Calculated properties

crystal; space group; system; method; result
Mn3P; I-4, #82; uniaxial strain ε = +1.6% along [001]; DFT (r2SCAN); net spin moment 2.36 μB/atom
Y2Se3 (diyttrium triselenide); P-3m1, #164; +1.5% [1-100]/[0001] shear strain; GW (G₀W₀@PBEsol); "calculated minimum direct band gap 2.442 eV; median optical transition energy 5.391 eV"